Simulation summary

Q: What does r2SCAN give for trigonal NbW3Be8 [P3m1]?
A: The colour CIELAB (L*) is 80, the colour CIELAB (a*) is 1, the colour CIELAB (b*) is 2 and the colour CIELAB (C*) is 2.